Within LDA, BI$_{3}$ (boron triiodide) (space group P6$_{3}$/m) (at 4 GPa) is found to have an electron effective mass of 0.69 m_e.

Within rMS-RPBEl, Ba$_{2}$Mg$_{3}$Sb$_{2}$O$_{2}$ (space group I4/mmm) is found to have an electron effective mass of 0.27 m_e.